[r2SCAN] CaCu4P2 (calcium copper phosphide) [P42/mnm]: square root of the per-axis mean-square displacement (MSD) of Ca at 0 K = 0.047 Å, square root of the per-axis mean-square displacement (MSD) of Cu at 0 K = 0.046 Å, square root of the per-axis mean-square displacement (MSD) of P at 0 K = 0.047 Å
[r2SCAN] Mn-Co-Ga compound Mn3Co4Ga [I4/mmm]: square root of the per-axis mean-square displacement (MSD) of Mn at 0 K = 0.037 Å, square root of the per-axis mean-square displacement (MSD) of Co at 0 K = 0.038 Å, square root of the per-axis mean-square displacement (MSD) of Ga at 0 K = 0.037 Å
[r2SCAN+rVV10] RbEuI3 [Cmcm]: square root of the per-axis mean-square displacement (MSD) of Rb at 0 K = 0.060 Å, square root of the per-axis mean-square displacement (MSD) of Eu at 0 K = 0.044 Å, square root of the per-axis mean-square displacement (MSD) of I at 0 K = 0.052 Å
[r2SCAN] BaNaP3O6N3H3 [C2/m]: square root of the per-axis mean-square displacement (MSD) of Na at 0 K = 0.074 Å, square root of the per-axis mean-square displacement (MSD) of Ba at 0 K = 0.038 Å, square root of the per-axis mean-square displacement (MSD) of P at 0 K = 0.045 Å, square root of the per-axis mean-square displacement (MSD) of O at 0 K = 0.064 Å, square root of the per-axis mean-square displacement (MSD) of N at 0 K = 0.058 Å, square root of the per-axis mean-square displacement (MSD) of H at 0 K = 0.139 Å
[r2SCAN+rVV10] chalcopyrite In0.5Al0.5As: square root of the per-axis mean-square displacement (MSD) of In at 0 K = 0.041 Å, square root of the per-axis mean-square displacement (MSD) of Al at 0 K = 0.052 Å, square root of the per-axis mean-square displacement (MSD) of As at 0 K = 0.042 Å
[r2SCAN] LaGe5 (lanthanum germanide) [Immm]: square root of the per-axis mean-square displacement (MSD) of La at 0 K = 0.037 Å, square root of the per-axis mean-square displacement (MSD) of Ge at 0 K = 0.048 Å
[r2SCAN] Sr4AlRuO8 (strontium aluminum ruthenium oxide) [Cmmm]: square root of the per-axis mean-square displacement (MSD) of Sr at 0 K = 0.038 Å, square root of the per-axis mean-square displacement (MSD) of Al at 0 K = 0.043 Å, square root of the per-axis mean-square displacement (MSD) of Ru at 0 K = 0.029 Å, square root of the per-axis mean-square displacement (MSD) of O at 0 K = 0.057 Å
[r2SCAN+rVV10] ordered In0.125Ga0.875Sb [F-43m]: square root of the per-axis mean-square displacement (MSD) of In at 0 K = 0.042 Å, square root of the per-axis mean-square displacement (MSD) of Ga at 0 K = 0.046 Å, square root of the per-axis mean-square displacement (MSD) of Sb at 0 K = 0.039 Å
[r2SCAN+rVV10] BaSrZnS3 [Pnma]: square root of the per-axis mean-square displacement (MSD) of Ba at 0 K = 0.039 Å, square root of the per-axis mean-square displacement (MSD) of Sr at 0 K = 0.043 Å, square root of the per-axis mean-square displacement (MSD) of Zn at 0 K = 0.046 Å, square root of the per-axis mean-square displacement (MSD) of S at 0 K = 0.053 Å
[r2SCAN+U] CoSO4 [Cmcm]: square root of the per-axis mean-square displacement (MSD) of Co at 0 K = 0.043 Å, square root of the per-axis mean-square displacement (MSD) of S at 0 K = 0.040 Å, square root of the per-axis mean-square displacement (MSD) of O at 0 K = 0.058 Å
[r2SCAN] U2RuC2 (uranium ruthenium carbide) [I4/mmm]: square root of the per-axis mean-square displacement (MSD) of U at 0 K = 0.026 Å, square root of the per-axis mean-square displacement (MSD) of Ru at 0 K = 0.038 Å, square root of the per-axis mean-square displacement (MSD) of C at 0 K = 0.060 Å
[r2SCAN+U] VMnO3-I: square root of the per-axis mean-square displacement (MSD) of Mn at 0 K = 0.043 Å, square root of the per-axis mean-square displacement (MSD) of V at 0 K = 0.038 Å, square root of the per-axis mean-square displacement (MSD) of O at 0 K = 0.055 Å
[r2SCAN] dolomite (calcium magnesium dicarbonate): square root of the per-axis mean-square displacement (MSD) of Ca at 0 K = 0.050 Å, square root of the per-axis mean-square displacement (MSD) of Mg at 0 K = 0.051 Å, square root of the per-axis mean-square displacement (MSD) of C at 0 K = 0.051 Å, square root of the per-axis mean-square displacement (MSD) of O at 0 K = 0.060 Å
[r2SCAN] HgF2 [Fm-3m]: square root of the per-axis mean-square displacement (MSD) of Hg at 0 K = 0.034 Å, square root of the per-axis mean-square displacement (MSD) of F at 0 K = 0.070 Å
[r2SCAN] SrAl2(P2O7)2 [P-1]: square root of the per-axis mean-square displacement (MSD) of Sr at 0 K = 0.048 Å, square root of the per-axis mean-square displacement (MSD) of Al at 0 K = 0.044 Å, square root of the per-axis mean-square displacement (MSD) of P at 0 K = 0.038 Å, square root of the per-axis mean-square displacement (MSD) of O at 0 K = 0.055 Å
[r2SCAN] Eu2Cu6P5 (europium copper phosphide) [I4/mmm]: square root of the per-axis mean-square displacement (MSD) of Eu at 0 K = 0.034 Å, square root of the per-axis mean-square displacement (MSD) of Cu at 0 K = 0.051 Å, square root of the per-axis mean-square displacement (MSD) of P at 0 K = 0.049 Å
[r2SCAN] MnSrSbF [P4/nmm]: square root of the per-axis mean-square displacement (MSD) of Sr at 0 K = 0.044 Å, square root of the per-axis mean-square displacement (MSD) of Mn at 0 K = 0.048 Å, square root of the per-axis mean-square displacement (MSD) of Sb at 0 K = 0.039 Å, square root of the per-axis mean-square displacement (MSD) of F at 0 K = 0.065 Å
[r2SCAN] BaB4Se7 [Pmn21]: square root of the per-axis mean-square displacement (MSD) of Ba at 0 K = 0.043 Å, square root of the per-axis mean-square displacement (MSD) of B at 0 K = 0.059 Å, square root of the per-axis mean-square displacement (MSD) of Se at 0 K = 0.040 Å
[r2SCAN] La4Zr3O12 [P-1]: square root of the per-axis mean-square displacement (MSD) of La at 0 K = 0.032 Å, square root of the per-axis mean-square displacement (MSD) of Zr at 0 K = 0.033 Å, square root of the per-axis mean-square displacement (MSD) of O at 0 K = 0.057 Å
[r2SCAN+rVV10] Rb2AgCl3 (rubidium silver chloride) [Pnma]: square root of the per-axis mean-square displacement (MSD) of Rb at 0 K = 0.055 Å, square root of the per-axis mean-square displacement (MSD) of Ag at 0 K = 0.056 Å, square root of the per-axis mean-square displacement (MSD) of Cl at 0 K = 0.066 Å
[r2SCAN] AgCr2Se4 (silver chromium selenide) [Fd-3m]: square root of the per-axis mean-square displacement (MSD) of Ag at 0 K = 0.044 Å, square root of the per-axis mean-square displacement (MSD) of Cr at 0 K = 0.045 Å, square root of the per-axis mean-square displacement (MSD) of Se at 0 K = 0.042 Å
[r2SCAN] Bi2DyO4I [P4/mmm]: square root of the per-axis mean-square displacement (MSD) of Dy at 0 K = 0.032 Å, square root of the per-axis mean-square displacement (MSD) of Bi at 0 K = 0.030 Å, square root of the per-axis mean-square displacement (MSD) of O at 0 K = 0.056 Å, square root of the per-axis mean-square displacement (MSD) of I at 0 K = 0.044 Å
[r2SCAN] AgSiBO4 [I-4]: square root of the per-axis mean-square displacement (MSD) of Ag at 0 K = 0.042 Å, square root of the per-axis mean-square displacement (MSD) of Si at 0 K = 0.039 Å, square root of the per-axis mean-square displacement (MSD) of B at 0 K = 0.051 Å, square root of the per-axis mean-square displacement (MSD) of O at 0 K = 0.055 Å
[r2SCAN] TaRhGe (tantalum rhodium germanide) [F-43m]: square root of the per-axis mean-square displacement (MSD) of Ta at 0 K = 0.027 Å, square root of the per-axis mean-square displacement (MSD) of Rh at 0 K = 0.031 Å, square root of the per-axis mean-square displacement (MSD) of Ge at 0 K = 0.037 Å
[r2SCAN] AgInCr4S8 [F-43m]: square root of the per-axis mean-square displacement (MSD) of Ag at 0 K = 0.044 Å, square root of the per-axis mean-square displacement (MSD) of In at 0 K = 0.038 Å, square root of the per-axis mean-square displacement (MSD) of Cr at 0 K = 0.042 Å, square root of the per-axis mean-square displacement (MSD) of S at 0 K = 0.048 Å
[r2SCAN+U+rVV10] Ni(H2PO4)2·2H2O [P21/c]: square root of the per-axis mean-square displacement (MSD) of Ni at 0 K = 0.042 Å, square root of the per-axis mean-square displacement (MSD) of H at 0 K = 0.130 Å, square root of the per-axis mean-square displacement (MSD) of P at 0 K = 0.045 Å, square root of the per-axis mean-square displacement (MSD) of O at 0 K = 0.065 Å
[r2SCAN+rVV10] Cs2La2CeS6 (cesium lanthanum cerium sulfide) [C2/m]: square root of the per-axis mean-square displacement (MSD) of Cs at 0 K = 0.050 Å, square root of the per-axis mean-square displacement (MSD) of La at 0 K = 0.039 Å, square root of the per-axis mean-square displacement (MSD) of Ce at 0 K = 0.036 Å, square root of the per-axis mean-square displacement (MSD) of S at 0 K = 0.056 Å
[r2SCAN] brizziite (sodium metaantimonate): square root of the per-axis mean-square displacement (MSD) of Na at 0 K = 0.064 Å, square root of the per-axis mean-square displacement (MSD) of Sb at 0 K = 0.031 Å, square root of the per-axis mean-square displacement (MSD) of O at 0 K = 0.055 Å
[r2SCAN] Ca-Mg-Sn compound CaMgSn [P-62m]: square root of the per-axis mean-square displacement (MSD) of Ca at 0 K = 0.054 Å, square root of the per-axis mean-square displacement (MSD) of Mg at 0 K = 0.062 Å, square root of the per-axis mean-square displacement (MSD) of Sn at 0 K = 0.039 Å
[r2SCAN] MgP2 (magnesium phosphide) [Cmce]: square root of the per-axis mean-square displacement (MSD) of Mg at 0 K = 0.062 Å, square root of the per-axis mean-square displacement (MSD) of P at 0 K = 0.051 Å
[r2SCAN] RhBa2OF6 [Cc]: square root of the per-axis mean-square displacement (MSD) of Ba at 0 K = 0.038 Å, square root of the per-axis mean-square displacement (MSD) of Rh at 0 K = 0.034 Å, square root of the per-axis mean-square displacement (MSD) of O at 0 K = 0.058 Å, square root of the per-axis mean-square displacement (MSD) of F at 0 K = 0.066 Å
[r2SCAN+rVV10] Ba2SrS3 (barium strontium sulfide) [P-3m1]: square root of the per-axis mean-square displacement (MSD) of Ba at 0 K = 0.039 Å, square root of the per-axis mean-square displacement (MSD) of Sr at 0 K = 0.043 Å, square root of the per-axis mean-square displacement (MSD) of S at 0 K = 0.056 Å